First-principles data

| compound | symmetry | system | functional | remark | result |
|---|---|---|---|---|---|
| diffusion of the O vacancy along the Σ3 (112)[1-10] symmetric tilt grain boundary in rock-salt MgO | - | q = 0 e | hybrid DFT (HSE06) | the same calculation in r2SCAN missed its lab check; not relaxed in its magnetic state | lowest-direction migration energy relative to bulk -1.96 eV; migration barrier in the easiest direction minus the bulk's, plus the segregation energy -2.73 eV |
| β-Si3N4 | P63/m | P on Si's site next to interstitial O, charge 0, Cs symmetry, local vibrational mode: the 3rd highest of 3, mostly of atoms other than the defect's P and O, in a phonon gap | PBEsol at r2SCAN's lattice | its lab check passed, but had no case like this | harmonic vibrational wavenumber 792 cm⁻¹ |